Calculated properties

Compound & Symmetry & System & Functional & Remark & Result \\
\hline
nickel monosilicide & Pnma & randomly distributed substitutional Ru on Ni sites, 3.1 per 100 lattice sites, or 6% of the Ni sites, atoms at rest, averaged over directions & LDA + Kubo-Greenwood on PBEsol geometries & - & ρ$_0$ 30.5 μΩ cm; residual electrical resistivity normalized by defect concentration 9.8 μΩ cm per % of sites \\
Dy2O3 & Ia-3 & interstitial Ru & G₀W₀@r2SCAN + r2SCAN relaxation energies & a lower state may be missing; less sure for a partly filled d or f shell; an unsure finite-size correction; the host's gap may be too narrow; not converged with the cell's size; not checked against measurements & ε(+3/+2) − E$_v$ 1.65 eV \\
a-GaZnO (Ga:Zn = 2:1) & - & O atom (bonded to 2 Ga and 1 Zn; 2.73 Å from the defect) at an O vacancy holding two H (charge 0; as two H on metals; the missing O was bonded to 2 Ga and 2 Zn; nearest metals Zn at 1.7 Å, Ga at 2.0 Å, Ga at 2.2 Å, Zn at 2.4 Å and Zn at 3.5 Å) & LAK on r2SCAN geometries & such values missed their lab check; a learned potential made the glass & ¹⁷O quadrupolar coupling constant C_Q 4.46 MHz \\
F-covered Pd(111) at a coverage of 30.5 F atoms/nm², starting from the clean surface & - & removal of one surface atom as Pd(g), 0.79 nm² cell & rev-vdW-DF2//r2SCAN+rVV10 & not checked against measurements; a rebuilt layer, which a real surface needn't reach; an upper bound; its electronic state is in doubt & E$_{removal}$ (easiest site found, any ligands from the surface) 3.70 eV \\
gallium monophosphide & - & $\mathrm{Sb_{Ga}}$ defect, net spin 0 μB at charge +2 and 1 μB at charge +1 & hybrid DFT (HSE06) & such values missed their lab check & spectral width of the emission at T = 0 K (e⁻ capture, initial q = +2) 0.20 eV; photoluminescence linewidth at 0 K for recombination of a valence-band hole with the defect in charge state +1 0.20 eV \\
CH$_2$OH adsorbate on Ir(111) precovered with ethylcyclopentadienyl at an areal density of 1.9 nm⁻² & - & 1.61 nm² cell & r2SCAN+rVV10//rev-vdW-DF2 & the same calculation in rev-vdW-DF2 missed its lab check on clean surfaces; the clean surface's cell may differ in width & adsorption energy penalty vs. the clean surface (positive = weaker binding) 0.24 eV \\
α-cristobalite SiO2(101) with 4.9 single silanols per nm² & - & band of the bend of OH bonded to La (one mode per cell) at the reacting site before the step La-O-H* + HfCl4 → La-O-HfCl3* + HCl (earlier: LaCp3 binds at O-H and loses Cp as CpH, then H2O replaces the grafted group's Cp with OH, releasing CpH (twice)), 1.6 nm² cell & DFT (PBEsol) & such values missed their lab check in r2SCAN+rVV10; other bonds also changed, which the equation doesn't show; less sure, as it couples to atoms that were held & harmonic frequency 343 cm⁻¹ \\
diamond(001)-2×1 with H on all other surface sites & - & reaction BH2* → BH* + H* (decomposition of an adsorbed fragment; the group's H moves to a surface C atom that is bonded to its site) at the two atoms of one dimer (C-BH2 and bare C), 1.01 nm² cell & r2SCAN+rVV10 & other bonds change too; the surface rearranged as it relaxed & ZPE(final state) − ZPE(initial state) 0.02 eV \\
α-phase Ga$_2$O$_3$ (space group R-3c) with 6.25% of the Ga atoms replaced by Ce (2.6×10²¹ cm⁻³) & - & periodic array of neutral dopants, at the undoped r2SCAN lattice, no spin-orbit coupling & LAK on r2SCAN geometries & not checked against measurements; dopant states pin the Fermi level, so the carrier count is an estimate & theoretical average minority-spin in-gap impurity band energy relative to the VBM 0.27 eV; theoretical E$_{min}$ − E$_V$ for the minority-spin impurity band in the band gap 0.08 eV; theoretical minority-spin in-gap impurity band maximum above the valence band edge 0.38 eV; percentage occupancy of the spin-down (minority) impurity band in the gap 100 %; percentage cerium character of the dopant-induced in-gap band in the minority spin channel 7 %; in-gap IB weight on the NN atoms of Ce (minority spin, ↓) 48 % \\
MoP & P-6m2 & C migration by the interstitial mechanism, in the fastest direction, within the (001) plane, under 1 bar each of CH4 and H2, as if the solution stayed dilute and no compound formed & RPBE + harmonic transition-state theory on rescaled r2SCAN geometries and vibrations & not checked against measurements & log10 permeability in atoms/(m·s) at 100 °C -51.4; log10 permeability in atoms/(m·s) at 400 °C -16.2; log10 permeability in atoms/(m·s) at 800 °C 0.3 \\
the gas-phase abstraction RuH2(PF3)4 + CH3 → RuH(PF3)4 + CH4 & - & - & PW6B95-D3(BJ)//ωB97X-D3(BJ) & the same calculation in ωB97M-V missed its lab check on activation energies & enthalpy barrier at 298 K with respect to the free reactants on the doublet potential energy surface -4.6 kJ/mol \\
Nb$_2$O$_5$ in non-crystalline form & - & one H2O molecule, at one cell's bottleneck, in a ring of 8 Nb and 8 O atoms, centred 2.13 Å from the nearest atom of the undisturbed glass, closest contact H to O 1.68 Å & r2SCAN+rVV10 & not checked against measurements; a learned potential made the glass; for the intact gas, which may also react with the glass; the energy may include a settling of the glass; a lower path may be missing & gas permeation barrier, taken as the maximum insertion energy along the easiest path through the glass with respect to the free gas 0.06 eV; bottleneck energy of the easiest diffusion path through the glass, relative to the most stable site 1.54 eV; permeation-barrier zero-point correction ΔE$_{ZPE}$ 0.10 eV \\